First-principles data

compound  system  method  remark  result
silylated SiO2 (α-cristobalite, (101) face) with 2.4 –OSi(CH₃)₃ and 2.4 residual OH per nm²  surface O atom (bonded to Si, and to O of the adsorbate; 5.5 Å below the adsorbate-free surface's top heavy atom) beside adsorbed atomic O, surface coverage 0.61 nm⁻²  r2SCAN ΔSCF on r2SCAN+rVV10 geometries  its lab check passed, but had no case like this; one of several forms of this termination; at best metastable, as a reacted form is lower; a bond of the surface opens; less sure, as electrons probably drifted into a level that the hole pulls down  O 1s XPS peak position on a binding-energy scale zeroed at the adsorbate-free surface's vacuum level and calibrated with one measured line 538.18 eV; O 1s chemical shift referenced to the substrate's own O 1s line 0.92 eV; final-state contribution to the O 1s core-level shift relative to the substrate peak -0.68 eV
monoclinic HfO2(-111) hydroxylated to 2.3 bridged and 2.3 terminal OH groups/nm²  O atom (in C9H21HfO3; bonded to C and Hf) of the adsorbed product of the step O-H* + Hf(OiPr)4 → O-Hf(OiPr)3* + iPrOH, surface coverage 0.76 nm⁻²  PBEsol ΔSCF on r2SCAN+rVV10 geometries  its lab check passed, but had no case like this; the product may have lower forms  O 1s XPS peak position on a binding-energy scale zeroed at the adsorbate-free surface's vacuum level and calibrated with one measured line 536.49 eV; O 1s chemical shift referenced to the substrate's own O 1s line 1.14 eV
amorphous Al2O3 with 7.2 OH per nm²  surface O atom (bonded to H and 2 Al; donating an H bond to O; 2.5 Å below the adsorbate-free surface's top heavy atom) beside intact adsorbed GaCl3, coverage 0.90 per nm²  HSE06 ΔSCF on r2SCAN+rVV10 geometries  its lab check passed, but had no case like this; one small patch, and a learned potential made the glass; the surface is metastable, as it has a lower form; a bond of the surface opens  O 1s XPS peak position on a binding-energy scale zeroed at the adsorbate-free surface's vacuum level and calibrated with one measured line 537.98 eV; O 1s chemical shift referenced to the substrate's own O 1s line 1.98 eV